O vacancy close to the Al0.25Ga0.75N(0001)/Al2O3 interface, 3.9 Å into the amorphous Al2O3 from interface 2, the N face, (000-1), of Al0.25Ga0.75N against Al2O3, at a site bonded to 4 Al
functional: HISS
remark: one site in one model; shallow levels aren't counted; a lower structure may be missing
stable charge with the Fermi level at the VBM of Al0.25Ga0.75N: 2 e
stable charge with the Fermi level at the CBM of Al0.25Ga0.75N: 0.00 e

interstitial H near the interface of Si3N4 with Al0.25Ga0.75N of either polarity, 1.4 Å into the amorphous Si3N4 from interface 1, the metal face, (0001), of Al0.25Ga0.75N against Si3N4, bonded to 1 N at charge +1, bonded to 1 Si at charge -1
functional: HSE06
remark: one site in one model; shallow levels aren't counted; the defect moves or rebonds away from this site
stable charge with the Fermi level at the VBM of Al0.25Ga0.75N: 1 e
stable charge with the Fermi level at the CBM of Al0.25Ga0.75N: -1 e

a Ga dangling bond (backed by three N) with Si in place of the Ga near the interface of SiO2 on the polar faces of Al0.25Ga0.75N, 0.6 Å into the Al0.25Ga0.75N from interface 1, the metal face, (0001), of Al0.25Ga0.75N against SiO2
functional: HSE06
remark: one site in one model; shallow levels aren't counted; its depth differs with its charge
stable charge with the Fermi level at the VBM of Al0.25Ga0.75N: 2 e
stable charge with the Fermi level at the CBM of Al0.25Ga0.75N: 0.00 e